## CrV4Te4 in I4/m, no. 87
r²SCAN results
formation energy: -0.3 eV per atom